DFT results

exchange reaction NbF5(g) + GeH4(g) → NbHF4(g) + GeH3F(g) by ωB97M-V//ωB97X-D3(BJ) (remark: not checked against measurements; the saddle lies below the separated products) => enthalpy of the singlet transition state relative to the separated reactants at 298 K 99.4 kJ/mol
PdSi (space group Pnma), free-standing 0.47 nm diameter [010] nanowire, 4 atoms per repeat, as Pd2Si2 by r²SCAN => Fermi-level density of states D(EF) after broadening (EF lying in the energy gap) 0.104 states/(eV atom)